{"compound": "Ga2Sc6N", "space_group": "Fm-3m", "system": "Zn-on-Ga substitution, 1 out of 8", "method": "PET-MAD-S 1.6 (machine-learned potential)", "ΔE_sub [eV]": 0.92}